First-principles data

r²SCAN run on In5Al2Sb7 in Cm, B substituting for Al (site 1 of 2), 1 in 6 finished: theoretical energy of the lowest unoccupied state relative to the highest occupied state = 0.107 eV
HSE06+D3(BJ) run on Mo2TiWS8 in P3m1, neutral S monovacancy (site 7 of 8), simulation box of 36 atoms finished: density of states within about 0.4 eV of the Fermi energy = 0.102 states/eV per atom
PBE0 run on GeSnSTe in Cm (remark: doubtful: the result may have an error that comes from the set-up or the analysis) finished: theoretical bandgap = 1.04 eV
GGA-PBEsol run on BeRbI3 in C2/m, Se-for-I substitution (3-fold site), 1 in every 18 substituted finished: cell spin magnetic moment = 1 μB, highest spin moment of any atom = 0.346 μB